First-principles data

crystal  case  functional  nearest Mo neighbour distance from the Ni solute [angstrom]  Bader charge of solute Ni [e]  Voronoi volume VV of solute Ni [Å³]
Ni impurity in the Σ5 (001) twist GB of bcc Mo  site of lowest segregation energy, one solute atom per 0.99 nm²  r²SCAN  2.50  -0.64  14.6